Computed values

r2SCAN+rVV10 gives Fe2SiGe7As3P5 in #1 (remark: doubtful: it includes the strain energy of another functional's geometry) an E_mix (ref. Fe2Si8As3P5 and Fe2Ge8As3P5, both P1) of 6.544 meV atom⁻¹.